Simulation summary

According to GGA-PBEsol, the niobium aluminum nitride NbAlN2 (P-6) has a mean atomic volume of 10.6 Å3/atom. At the GGA-PBEsol level, C1 Si4 Sn3 (Pm) (at p = 1 GPa) shows a mean atomic volume of 21.3 Å3/atom.